{"compound": "YPd3Pt2", "space_group": "R-3m", "method": "r²SCAN", "interband contribution to ε2 at 0.5 eV": 100, "interband contribution to ε2 at 0.75 eV": 54, "interband contribution to ε2 at 1 eV": 39, "interband contribution to ε2 at 1.25 eV": 31, "interband contribution to ε2 at 1.5 eV": 23, "interband contribution to ε2 at 2 eV": 13}